Formula, Functional, Transition-state energy relative to the adsorbed reactant [eV], ETS relative to the gas-phase reactant [eV]
the reaction HCHO* → CH2* + O* on Si-terminated NiSi2(111), RPBE//rev-vdW-DF2, 1.04, 0.14